Computed values

Q: What does HSE06 ΔSCF on r²SCAN+rVV10 geometries give for a C atom (in C7H19HfN2O; bonded to 3 H and O) of the adsorbed product of the step O-Hf(NEtMe)3* + MeOH → O-Hf(NEtMe)2(OMe)* + HNEtMe (earlier: Hf(NEtMe)4 binds at O-H and loses NEtMe as HNEtMe) on low-cristobalite SiO$_2$ (101) facet terminated by single silanols at 4.9/nm² (surface coverage 0.61 nm⁻²) (remark: not checked against measurements; the product may have lower forms)?
A: The core-level C 1s binding-energy shift (relative to C bonded to 3 H and O in gaseous MeOH) is -0.86 eV.

Task: estimate the RPBE ΔSCF on r²SCAN+rVV10 geometries result for a C atom (in CO; bonded to O, and to Ru of the surface) of the adsorbed product of the step Ni(CO)4 → Ni(CO)3* + CO* on bare Ru(0001) slab (surface coverage 0.99 nm⁻²) (remark: not checked against measurements; the product may have lower forms).
Answer: core-level C 1s binding-energy shift (relative to C bonded to O and Ni in gaseous Ni(CO)4, after adding the adsorbate-free surface's work function) -3.38 eV